Compound, Space group, System, Theory, Remark, Result
dimolybdenum nitride (Mo2N), No. 141, sodium diffusing interstitially, PBEsol on r2SCAN geometries, "not checked against measurements; the host's order may not be its lowest; the perfect host can distort, which makes this less sure", "E_m (3D) 0.58 eV; transition-state solution energy of Na, highest saddle, vs. elemental bulk Na 7.23 eV"
amorphous InGaZnO4 (cooled at 3 K/ps), -, "In atom (bonded to 5 O; 2.47 Å from the defect) at an O vacancy (charge +2; the missing O was bonded to 2 In and 1 Ga; nearest metals Ga at 2.3 Å, In at 2.5 Å, Zn at 2.6 Å, In at 2.9 Å and Zn at 3.2 Å)", HSE06 on r2SCAN geometries, "such values missed their lab check, which had only other elements; a learned potential made the glass; includes a lasting rearrangement of the glass", ¹¹⁵In quadrupole coupling C_Q (eQV_zz/h) 170 MHz
β-phase Si3N4 (0001) surface with areal densities of 6.0 NH2/nm² and 6.0 NH/nm², -, "band of the antisymmetric N-H stretch of NH2 bonded to Hf (the higher in wavenumber of 2 such; one mode per cell) at the reacting site after the step N-H* + N-Hf(NH2)3* → (N)2Hf(NH2)2* + NH3 (earlier: HfCl4 binds at N-H and loses Cl as HCl, then NH3 replaces the grafted group's Cl with NH2, releasing HCl (three times)), A_cell = 1.5 nm²", r2SCAN+rVV10, not checked against measurements; the product may have lower forms, out-of-plane IR intensity per cell 0.2 km/mol
zinc-blende gallium phosphide, -, "(Zn_Ga–Mg_Ga) defect complex, charge -1, spin 1/2, about Cs symmetry, nucleus: P with 4 Ga at 2.36 to 2.37 Å, 7.54 Å from the atom with the most spin", PBEsol on HSE06 geometries, probably depends on the cell's size; the isotropic part lacks core polarization; in a test radical the isotropic part was over 25% off the all-electron value, isotropic ³¹P hyperfine coupling constant 12.3 MHz; dipolar ³¹P hyperfine coupling T (A∥ = A_iso + 2T) 11.5 MHz
indium aluminum phosphide (InAl3P4), No. 215, "Bi_In, alloy with an ordered atomic arrangement", r2SCAN meta-GGA, -, "number of singly occupied orbitals in the +2 charge state 0.0; number of singly occupied orbitals in the +1 charge state 1; number of singly occupied orbitals in the 0 charge state 0.0; on-site magnetic moment of Bi in the +1 charge state, integrated over the PAW sphere -0.01 Bohr magnetons"
amorphous In-Ga-Zn oxide (In:Ga:Zn = 10:1:1), -, "In atom (bonded to 6 O at 2.07 to 2.29 Å), defect-free, quenched sample 6", LAK on r2SCAN geometries, "such values missed their lab check, which had only other elements; a learned potential made the glass", ¹¹⁵In quadrupole coupling C_Q (eQV_zz/h) -158 MHz
ZnSe (F-43m) with Br on 1.56% of the Se sites (3.4×10²⁰ cm⁻³), -, "periodic array of neutral dopants, at the undoped r2SCAN lattice, no spin-orbit coupling", r2SCAN meta-GGA, not checked against measurements, number of conduction-band electrons per donor 1
gas-phase reaction TaBr5 + H2O2 → Ta(OOH)Br4 + HBr, -, -, ωB97M-V//ωB97X-D3(BJ), this method missed its lab check on activation energies, ΔH‡(298 K) relative to separated reactants on the singlet surface 11.1 kJ/mol